Computed values

detailed balance with unit sticking on rev-vdW-DF2 gives CH2CO on Ni-terminated δ-Ni2Si(100), axes b < a < c (remark: this method missed its lab check on binding energies) a log10 k_des(200 °C) in s⁻¹ of 3.0, a log10 k_des(300 °C) in s⁻¹ of 5.5 and a log10 k_des(400 °C) in s⁻¹ of 7.2.

transition-state theory on r2SCAN+rVV10 predicts that the reaction O-H* + SiH3(NMe2) → O-SiH3* + HNMe2 (first ligand exchange) on amorphous SiO2 with an areal OH density of 4.1 groups/nm² (1.45 nm² cell) (remark: this method missed its lab check on barriers; a lower path may exist; one patch of a glass that a learned potential made; the products lie above the transition state) has a lg(r/s⁻¹) per free surface site, gas → TS, 1 Torr, 400 °C of 4.2, a log10 of the rate constant in s⁻¹ from the adsorbed state at 100 °C of 10.5, a log10 of the rate constant in s⁻¹ from the adsorbed state at 200 °C of 10.7, a log10 of the rate constant in s⁻¹ from the adsorbed state at 300 °C of 10.9 and a log10 of the rate constant in s⁻¹ from the adsorbed state at 400 °C of 11.0.

transition-state theory on optB88-vdW//r2SCAN+rVV10 predicts that (cyclopentadienyl)tris(dimethylamido)hafnium adsorbed on a full inhibitor layer of butylphosphonic acid (bound by BuPO3H2 → PC4H10O3* + ½ H2; 5.4 per nm²), less one molecule per cell, on bare tungsten(110) (1.48 nm² cell) (remark: not checked against measurements; the reference layer relaxed to a lower form; with estimated vibrations) has a lg(k_des/s⁻¹), molecular desorption, T = 150 °C of 10.9 and a lg(k_des/s⁻¹), molecular desorption, T = 250 °C of 12.5.

LC-ωPBE-D3(BJ)/SMD//B3LYP-D4 with no outer waters predicts that the aqueous conversion of [WO2(OH)2(H2O)2] and C2H4O3 into [WO(C2H2O3)(OH)2(H2O)] with elimination of 2 H2O (ligand, in any protonation state: glycolate) (remark: not checked against measurements, and ωB97M-V/SMD's mean absolute error on binding constants is 8.1 log units) has a log K at 25 °C of 5.4.

r2SCAN gives the complex formed by an interstitial N atom and an interstitial H atom in m-HfO2 (in its lowest form at each charge) (remark: not checked against measurements) a lowest principal value of the force dipole tensor at defect charge q = 0 (positive when it dilates the crystal) of 0.3 eV, an intermediate principal elastic dipole component, charge 0 (sign convention: positive = expansive) of 4.8 eV and a largest eigenvalue of the defect force-dipole tensor at charge 0 (positive when the defect expands the lattice) of 10.9 eV.

transition-state theory on r2SCAN+rVV10 gives H2 adsorbed on a full inhibitor layer of bis(dimethylamino)dimethylsilane (bound by SiMe2(NMe2)2 + H* → SiC4H12N* + C2H7N; 1.4 per nm²) on native copper oxide modeled as Cu2O(100) with 5.6 bridging OH nm⁻² (1.43 nm² cell, gas at 10 Pa) (remark: this method missed its lab check on layers' densities and losses) a log10(equilibrium coverage) of the molecularly adsorbed species at 250 °C, as a fraction of sites and with reactions neglected of -8.3.

rev-vdW-DF2 gives the CH3CH(CH3)O/Ni(111) adsorption system a d_min(O–Ni), adsorbate O to surface Ni of 1.95 Å, an intra-adsorbate C–C bond length of 1.52 Å and a d(C–O) in the adsorbate of 1.46 Å.

RPBE predicts that a single Cu adatom at a close-packed step on Cu(100) (remark: the same calculation in r2SCAN+rVV10 missed its lab check on metal adatoms) has an energy change on adsorbing a free atom at the step's foot (negative if bound) of -2.821 eV.

optB88-vdW//r2SCAN+rVV10 predicts that the reaction [C2H5O]* + Ru(EtCp)2 → EtCp* + [C2H5O]Ru(EtCp) (Ru(EtCp)2 = bis(ethylcyclopentadienyl)ruthenium) at a full inhibitor layer of ethanol (bound by EtOH → C2H5O* + ½ H2; 5.7 per nm²), less one molecule per cell, on bare ruthenium(0001) (1.57 nm² cell) (remark: not checked against measurements; from a constrained structure, not a true saddle) has an apparent barrier (transition state vs. separated reactants) of 2.21 eV and an activation barrier relative to the adsorbed state of 3.08 eV.

r2SCAN+rVV10//rev-vdW-DF2 predicts that SiH3CH2CHCH2 on the Si-terminated IrSi(011) surface (axes b < a < c) (remark: the same calculation in rev-vdW-DF2 missed its lab check; a pose with a barely broken bond is lower; some starts fell apart, so it may be short-lived) has an adsorbate binding energy (negative = attractive) of -1.49 eV and a ΔEf (vs. CH4(g), SiH4(g), H2(g)) of 1.91 eV.

r2SCAN on r2SCAN+rVV10 geometries gives one NO molecule in H-free a-SiO_xC_y with 9 at.% C (cell composition Si42C10O64) (at one cell's bottleneck, in a ring of 10 Si, 1 C and 9 O atoms, centred 2.35 Å from the nearest atom of the undisturbed glass, closest contact N to O 2.46 Å) (remark: not checked against measurements; the glass is a bond-switching model; the search can miss sites where the gas takes an electron or reacts) an overall permeation barrier along the optimal minimum-energy path (MEP) through the glass, referenced to the isolated gas species of 0.51 eV and a percolation barrier for diffusion through the glass, measured from the deepest site of 0.65 eV.

r2SCAN+rVV10 predicts that a parallel bilayer of PtS2 on HfS2 in AbC BcA stacking (sites lettered from the bottom, anions in capitals, strained to a common lattice) (remark: not checked against measurements) has an E_VBM relative to the top-surface vacuum level, at k = Γ + 0.27(K − Γ) of -6.537 eV, a share of the VBM partial charge density in layer 1 from the bottom of 19 %, a share of the VBM partial charge density in layer 2 from the bottom of 81 %, a M-point conduction-band minimum (CBM) measured from the upper-surface vacuum level of -5.217 eV, a wavefunction weight on layer 1 from the bottom at the conduction band edge Ec of 99 % and a wavefunction weight on layer 2 from the bottom at the conduction band edge Ec of 1 %.